Simulation summary

Ag2S (silver sulphide) in Cmcm, #63 by PBEsol → direction-averaged hole mass mh (harmonic mean) 0.428 m0, G_VRH 9.53 GPa, VRH Young's modulus 26.08 GPa, Poisson's ratio (Voigt–Reuss–Hill average) 0.369, polycrystalline P-wave velocity 2.542 km s⁻¹ [measured: Ag2S (β): hole mass 0.23 m_e]
Zr2IrRu3 in R-3m, #166, biaxially strained by +1.5% in the (0001) plane by r2SCAN (remark: doubtful: the average over energy may be far from the value at the Fermi level itself, and can even change the other way) → D(E) averaged from about 0.2 eV below to about 0.2 eV above EF 1.137 states/eV per atom
MgSc2Te4 in Ama2, #40 by HSE06 → calculated E_gap 2.25 eV
Hf2TaTe6 in C2/m, #12 by r2SCAN+D3(BJ) → average nearest-neighbor distance at the 6-coordinate Ta site 2.814 Å
Ga5Al2Sb7 in I-4m2 by HSE06 → V/N 29.0 Å^3/atom
PtPdSi2 in R3m, #160 by HSE06 (remark: doubtful: it includes the strain energy of another functional's geometry) → relative energy E_rel (reference: Fm-3m structure) -33.51 meV/atom
Pt4NiAg in P4/mmm, spins alternating (001) planes by r2SCAN → net magnetic moment μ 0.00 μ_B/atom
InAl2N2Sb in Cm, #8 by HSE06 → calculated E_gap 0.00 eV